Computed values

DFT-r2SCAN predicts that tetragonal GaPd6Zr (P4/mmm, #123) has a density of states within about 0.4 eV of the Fermi level of 0.387 states/eV per atom.

rev-vdW-DF2 gives a neutral As vacancy in B2PAs (Cm) (under +1.2% of biaxial strain in the (10-10) plane ({211} on the underlying cubic axes), 36-atom cell, from the pure elements) (remark: doubtful: it includes the strain energy of another functional's geometry) a defect formation energy of 5.1 eV.

DFT-PBEsol predicts that monoclinic AgAu2C6Na3 (C2/m, #12) (remark: doubtful) has a mean electronic relative permittivity of 4.846 and a long-wavelength refractive index (mean over directions) of 2.201.

rev-vdW-DF2 gives the (100) tetragonal BiPd4Pt4 surface (I4/mmm, #139) (thickness t = 12.7 Å) a work function of 5.0 eV.

DFT-HSE06 gives Ti substituting for Lu in orthorhombic lanthanum lutetium oxide (sublattice concentration 1/8) a substitution energy of 1.4 eV.

DFT-PBEsol gives the (100) tetragonal Ni2Si2Zr surface (P4/nmm, #129) (thickness t = 5.7 Å) a work function of 4.6 eV.

DFT-HSE06 predicts that a neutral vacancy on the Ti sublattice (8-fold site) in tetragonal MnRh2Ti3 (P4/mmm, #123) (supercell of 24 atoms) has a density of states within about 0.4 eV of the Fermi level of 0.281 states/eV per atom.

WC gives a neutral Fe-on-Zn antisite defect in rhombohedral FeLa2O6Zn (R-3, #148) (supercell of 40 atoms) (remark: doubtful: the result may owe much to the strain of another method's geometry) a density of states within about 0.4 eV of the Fermi level of 0.374 states/eV per atom, a spin polarisation near the Fermi level of -52.39 %, a net spin moment of the cell of 18.05 μB and a largest spin moment on one atom of 3.764 μB.

DFT-PBEsol gives tetragonal Al4Fe5W (P4/mmm, #123) a bulk modulus of 204 GPa.

DFT-r2SCAN gives Cu substituting for Ni (site 2 of 2) in monoclinic B3CoFeNi (Cm, #8) (sublattice concentration 1/6) (remark: doubtful) a lattice constant a of 7.278 Å, a lattice constant b of 2.910 Å, a lattice constant c of 8.918 Å, a mean distance from the doped site to its 7 nearest neighbours of 2.185 Å and a change in volume per atom of 0.646 %.

DFT-HSE06 gives the (010) surface of Ga2PSb (Cm) (10.2 Å film) a calculated smallest direct gap of 1.506 eV.

PET-OMat-S (machine-learned potential) predicts that the (100) monoclinic Al2InPd8 surface (C2/m, #12) (thickness t = 12.9 Å) has a surface energy of 1.5 J/m2.

MS1 predicts that Ga substituting for Pb in monoclinic Br3LiPb (P21/m, #11) (sublattice concentration 1/6) has a net spin moment of the cell of 0.998 μB and a largest spin moment on one atom of 0.383 μB.

MACE-MPA-0 (machine-learned potential) predicts that a neutral vacancy on the Ir sublattice (next to 8 Al, 5 Ir and 1 Pt) in tetragonal Al4Ir3Pt (P4/mmm, #123) (vs. pure elements, 32 atoms/cell) has a defect formation energy of 1.5 eV.

HSE12s predicts that the (110) surface of RhBi4 (P4/nbm) (13.3 Å film) has a work function of 4.0 eV.

B3PW91 predicts that orthorhombic Br2O4PbSn2Te (Amm2, #38) (remark: doubtful: it includes the strain energy of another functional's geometry) has an energy of mixing from Pb3TeO4Br2 and Sn3TeO4Br2 in the Amm2 structure of 7.026 meV/atom.